compound; method; computed VBM–CBM gap [eV]; measured
CdI2-type hafnium disulfide; HSE06+D3(BJ); 1.86; band gap 1.96 eV (indirect)